DFT results

BaMnSb2 (P4/nmm) was studied in DFT-PBEsol, where its formation energy equals -0.52 eV per atom.
Within vdW-DF-cx, Sn<sub>2</sub>Ge<sub>5</sub>Se<sub>3</sub>Te<sub>4</sub> (Cm) (remark: doubtful: it includes the strain energy of another functional's geometry) is found to have a formation energy of -0.21 eV per atom.